[HSE06] O vacancy with added NH near the interface of SiO2 on the polar faces of 4H-SiC, 0.7 Å into the amorphous SiO2 from interface 2, the C face, (000-1), of 4H-SiC against SiO2 (remark: one site in one model; not checked against measurements): binding energy with respect to a gas-phase NH radical, positive when bound, with charge q = +1 before and after = 5.91 eV, binding energy with respect to a gas-phase NH radical, positive when bound, with charge q = 0 before and after = 4.90 eV, binding energy (positive if bound) relative to a free NH radical (Fermi level at the VBM of 4H-SiC) = 5.25 eV, binding energy (positive if bound) relative to a free NH radical (Fermi level at mid-gap of 4H-SiC) = 4.90 eV, binding energy (positive if bound) relative to a free NH radical (Fermi level at the CBM of 4H-SiC) = 4.90 eV
[r²SCAN] an O vacancy with added NH near the interface of amorphous SiO2 on amorphous InGaZnO4 (model 2), 1.3 Å into the amorphous InGaZnO4 from interface 2 (remark: one site in one model; a lower structure may be missing; the passivant doesn't stay bonded at the defect; includes a wider rearrangement of the stack; an unsure charge correction; not checked against measurements): binding energy relative to an isolated NH radical (positive if bound) with the Fermi level at the valence band maximum of amorphous InGaZnO4 = 6.85 eV
[r²SCAN+rVV10] an S vacancy with added NH near the interface of amorphous SiO2 on monolayer MoS2, 1.5 Å into the monolayer MoS2 from interface 1 (remark: one site in one model; not checked against measurements): binding energy with respect to a gas-phase NH radical, positive when bound, with charge q = 0 before and after = 6.40 eV, binding energy (positive if bound) relative to a free NH radical (Fermi level at the VBM of monolayer MoS2) = 6.40 eV, binding energy (positive if bound) relative to a free NH radical (Fermi level at mid-gap of monolayer MoS2) = 6.40 eV
[HSE06] near-interface O vacancy with added NH, for a-La2O3 on a-SiO2, 1.8 Å into the amorphous La2O3 from interface 1 (remark: one site in one model; a nearby site is lower; a lower state of another sort isn't counted; not checked against measurements): binding energy with respect to a gas-phase NH radical, positive when bound, with charge q = +1 before and after = 3.49 eV
[HISS] V_O with NH added near the interface between amorphous Al2O3 and β-Ga2O3(-201), 1.1 Å into the amorphous Al2O3 from interface 1 (remark: one site in one model; a lower structure may be missing; the passivant doesn't stay bonded at the defect; its depth differs with its charge; not checked against measurements): binding energy with respect to a gas-phase NH radical, positive when bound, with charge q = +2 before and after = 2.77 eV